Simulation summary

| Formula | Space group | System | Method | Remark | Hydrostatic strain-induced shift in formation energy for charge state q = -1 at ΔV/V = -1.5%, with EF at the valence band maximum [meV] | Hydrostatic strain-induced shift in formation energy for charge state q = -1 at ΔV/V = +1.5%, with EF at the valence band maximum [meV] | E_form(ε_biax = -2%) − E_form(ε_biax = 0), (001) plane, q = -1, EF = EV [meV] | E_form(ε_biax = +2%) − E_form(ε_biax = 0), (001) plane, q = -1, EF = EV [meV] | E_form(ε = -1%) − E_form(ε = 0), uniaxial σ ∥ [100], q = -1, EF = EV, lowest-energy orientation [meV] | E_form(ε = +1%) − E_form(ε = 0), uniaxial σ ∥ [100], q = -1, EF = EV, lowest-energy orientation [meV] |
|---|---|---|---|---|---|---|---|---|---|---|
| α-Al2O3 | R-3c | C on O's site next to interstitial Cu, in its lowest form at each charge | HSE06 | not checked against measurements | 445 | -437 | 685 | -897 | 105 | -178 |